DFT results

Compound  Symmetry  System  Method  Result
Au₆Cu₃Ga₂  P-1, no. 2  neutral Au_Ga, supercell size: 33 atoms, reference: pure elements  r2SCAN  formation energy 0.34 eV
PtIn₄  P4/nbm, no. 125  (101) surface, 6.4 Å thin film  PBEsol  work function 4.17 eV
orthorhombic cadmium diphosphide  -  Ni_Cd, 1/8 substitution  PET-OMat-S+D3(BJ) (machine-learned potential)  substitution energy 0.03 eV
zincblende gallium nitride  -  Cr_Ga, 1/27 substitution  HSE06  net spin moment of the cell 3 μB; largest spin moment on one atom 2.778 μB